- Li3Pd2Ga [I41/amd]: r²SCAN calculated VBM–CBM gap 0.0 eV